Simulation summary

r2SCAN+rVV10 predicts that the reaction Si-Si + CH3OH → Si-OCH3 + H-Si of one molecule with one Si-Si bond in hydrogenated amorphous silicon, with 10% H (modelled as H12Si108) (at one 2.45 Å bond picked for a low transition state, with the attacked Si bonded to 1 H and 3 Si, and the leaving Si to 4 Si at angles of 109°, 119° and 122° to the bond) (remark: a learned potential made the glass; some cells of the glass have a lower form) has a zero-point correction to the energy of the molecule beside the bond before it reacts (relative to the free gas and the empty glass) of 0.03 eV and a zero-point correction to the transition-state energy (relative to the free gas and the empty glass) of -0.07 eV. r2SCAN+rVV10 gives the reaction Si-N + CH3OH → Si-OCH3 + H-N of one molecule with one Si-N bond in amorphous SiOCN with 11% H (modelled as Si40O40N18C10H14) (at one 1.74 Å bond picked as typical, with the attacked Si bonded to 2 O and 2 N, and the leaving N to 3 Si at angles of 107° and 124° to the bond) (remark: the glass is a bond-switching model) a zero-point correction to the energy of the molecule beside the bond before it reacts (relative to the free gas and the empty glass) of 0.05 eV, a zero-point correction to the transition-state energy (relative to the free gas and the empty glass) of 0.00 eV and a zero-point correction to the reaction energy (from the free gas and the empty glass) of 0.13 eV.